First-principles data

Q: What does HSE06 fit to orders give for orthorhombic MgVO3 in Cmcm, #63 (transition: Néel)?
A: The mean-field Néel temperature by the fit to orders in HSE06 is 12 K, the Curie-Weiss temperature by the fit to orders in HSE06 is 8 K, the magnon bandwidth by the fit to orders in HSE06 is 13 meV and the magnon speed by the fit to orders in HSE06 is 0.9 km/s.